Task: estimate the PBEsol0 result for AgBSeS (Cc).
Answer: energy of mixing from AgBS2 and AgBSe2 in the C2/c structure -0.101 meV/atom